Computed values

We ran r2SCAN + Boltzmann transport with a constant mean free path on BaNi2P4 in Immm (r2SCAN structure, axes a < b < c) (remark: this method missed its lab check) and found that its ordinary weak-field Hall coefficient at 295 K (negative if electron-like) (field along a) is 3.24 ×10⁻¹⁰ m³/C, its ordinary weak-field Hall coefficient at 295 K (negative if electron-like) (field along b) is 7.00 ×10⁻¹⁰ m³/C, its ordinary weak-field Hall coefficient at 295 K (negative if electron-like) (field along c) is 2.84 ×10⁻¹⁰ m³/C and its ordinary weak-field Hall coefficient at 295 K (negative if electron-like) (averaged over directions) is 4.36 ×10⁻¹⁰ m³/C.

When rhombohedral Be₁₇Nb₂ in No. 166 (relaxed using the r2SCAN functional) is calculated with r2SCAN + Boltzmann transport with a constant relaxation time (remark: this method missed its lab check on Hall coefficients for a constant mean free path), the ordinary weak-field Hall coefficient at 295 K (negative if electron-like) (field along a) is 4.81 ×10⁻¹⁰ m³/C, the ordinary weak-field Hall coefficient at 295 K (negative if electron-like) (field along c) is 1.08 ×10⁻¹⁰ m³/C and the ordinary weak-field Hall coefficient at 295 K (negative if electron-like) (averaged over directions) is 3.57 ×10⁻¹⁰ m³/C.

When L1₂-ordered AgPt₃ (relaxed using the r2SCAN functional) is calculated with PBEsol + Boltzmann transport with a constant mean free path (remark: the same calculation in r2SCAN missed its lab check), the ordinary weak-field Hall coefficient at 295 K (negative if electron-like) is -0.671 ×10⁻¹⁰ m³/C.

We ran r2SCAN + Boltzmann transport with a constant relaxation time on tetragonal Cu₄RbSe₃ in No. 123 (relaxed using the r2SCAN functional) (remark: this method missed its lab check on Hall coefficients for a constant mean free path; so anisotropic that a polycrystal's value can lie far from the mean) and found that its ordinary weak-field Hall coefficient at 295 K (negative if electron-like) (field along a) is 12.0 ×10⁻¹⁰ m³/C, its ordinary weak-field Hall coefficient at 295 K (negative if electron-like) (field along c) is 3.30 ×10⁻¹⁰ m³/C and its ordinary weak-field Hall coefficient at 295 K (negative if electron-like) (averaged over directions) is 9.11 ×10⁻¹⁰ m³/C.

When inverse perovskite PbBa₃O (relaxed using the r2SCAN functional) is calculated with LAK + Boltzmann transport with a constant relaxation time (remark: the same calculation in r2SCAN missed its lab check on Hall coefficients for a constant mean free path; without dispersion, so weakly bound layers or chains may lie too far apart; its Fermi surface is small, so slight doping could change this greatly; it has a gap, or nearly one, in some functional, so may be no metal; the mean Hall coefficient's sign depends on the scattering that is assumed; may not be converged), the ordinary weak-field Hall coefficient at 295 K (negative if electron-like) is -84.1 ×10⁻¹⁰ m³/C.

When orthorhombic NiZrH₃ in No. 63 (r²SCAN meta-GGA geometry, axes labelled b, c, a from longest to shortest) is calculated with HSE06 + Boltzmann transport with a constant relaxation time (remark: the same calculation in r2SCAN missed its lab check on Hall coefficients for a constant mean free path; a component's sign depends on the scattering that is assumed), the ordinary weak-field Hall coefficient at 295 K (negative if electron-like) (field along a) is 0.374 ×10⁻¹⁰ m³/C, the ordinary weak-field Hall coefficient at 295 K (negative if electron-like) (field along b) is -0.628 ×10⁻¹⁰ m³/C, the ordinary weak-field Hall coefficient at 295 K (negative if electron-like) (field along c) is 0.319 ×10⁻¹⁰ m³/C and the ordinary weak-field Hall coefficient at 295 K (negative if electron-like) (averaged over directions) is 0.022 ×10⁻¹⁰ m³/C.

When face-centered cubic Au (relaxed using the r2SCAN functional) is calculated with HSE06 + Boltzmann transport with a constant mean free path (remark: the same calculation in r2SCAN missed its lab check), the ordinary weak-field Hall coefficient at 295 K (negative if electron-like) is -0.663 ×10⁻¹⁰ m³/C.

We ran HSE06 + Boltzmann transport with a constant mean free path on fcc Cs (relaxed using the r2SCAN functional) (remark: the same calculation in r2SCAN missed its lab check) and found that its ordinary weak-field Hall coefficient at 295 K (negative if electron-like) is -7.41 ×10⁻¹⁰ m³/C.

When orthorhombic Pd₃Ti₂ in No. 63 (r²SCAN geometry, cell setting with c < b < a) is calculated with LAK + Boltzmann transport with a constant relaxation time (remark: the same calculation in r2SCAN missed its lab check on Hall coefficients for a constant mean free path; the mean Hall coefficient's sign depends on the scattering that is assumed), the ordinary weak-field Hall coefficient at 295 K (negative if electron-like) (field along a) is 1.59 ×10⁻¹⁰ m³/C, the ordinary weak-field Hall coefficient at 295 K (negative if electron-like) (field along b) is -2.31 ×10⁻¹⁰ m³/C, the ordinary weak-field Hall coefficient at 295 K (negative if electron-like) (field along c) is -6.41 ×10⁻¹⁰ m³/C and the ordinary weak-field Hall coefficient at 295 K (negative if electron-like) (averaged over directions) is -2.38 ×10⁻¹⁰ m³/C.

We ran LAK + Boltzmann transport with a constant relaxation time on L12 Pt₃Sc in No. 221 (relaxed using the r2SCAN functional) (remark: the same calculation in r2SCAN missed its lab check on Hall coefficients for a constant mean free path) and found that its ordinary weak-field Hall coefficient at 295 K (negative if electron-like) is 2.15 ×10⁻¹⁰ m³/C.

When hexagonal CuSrP in No. 194 (relaxed using the r2SCAN functional) is calculated with r2SCAN + spin-orbit coupling + Boltzmann transport with a constant mean free path (remark: the same calculation in r2SCAN missed its lab check; its Fermi surface is small, so slight doping could change this greatly; it has a gap, or nearly one, in some functional, so may be no metal; the mean Hall coefficient's sign depends on the scattering that is assumed; so anisotropic that a polycrystal's value can lie far from the mean), the ordinary weak-field Hall coefficient at 295 K (negative if electron-like) (field along a) is -80.8 ×10⁻¹⁰ m³/C, the ordinary weak-field Hall coefficient at 295 K (negative if electron-like) (field along c) is 105 ×10⁻¹⁰ m³/C and the ordinary weak-field Hall coefficient at 295 K (negative if electron-like) (averaged over directions) is -19.0 ×10⁻¹⁰ m³/C.

We ran r2SCAN + spin-orbit coupling + Boltzmann transport with a constant mean free path on orthorhombic LuGe₂ in No. 63 (structure optimized with r2SCAN, axes chosen so that b > a > c) (remark: the same calculation in r2SCAN missed its lab check; so anisotropic that a polycrystal's value can lie far from the mean) and found that its ordinary weak-field Hall coefficient at 295 K (negative if electron-like) (field along a) is 2.40 ×10⁻¹⁰ m³/C, its ordinary weak-field Hall coefficient at 295 K (negative if electron-like) (field along b) is 1.13 ×10⁻¹⁰ m³/C, its ordinary weak-field Hall coefficient at 295 K (negative if electron-like) (field along c) is 5.33 ×10⁻¹⁰ m³/C and its ordinary weak-field Hall coefficient at 295 K (negative if electron-like) (averaged over directions) is 2.95 ×10⁻¹⁰ m³/C.